Calculated properties

At the r2SCAN on HSE06 geometries level, the F_i–Sc_Ga pair in wurtzite GaN (P63mc) (charge 0, spin 1/2, about Cs symmetry, nucleus: Ga with 4 N at 1.95 to 1.96 Å, 2.7 Å from the atom with the most spin) (remark: this charge is never the stable one) shows a ⁶⁹Ga quadrupole coupling constant of 4.32 MHz and a net spin within the atom's Voronoi cell of -0.002 electrons.